First-principles data

With DFT (r2SCAN), we obtain for ZrSrGe<sub>2</sub>O<sub>7</sub> (C2) (remark: without LO-TO splitting) a highest-frequency Γ mode without LO–TO splitting of 870 cm-1.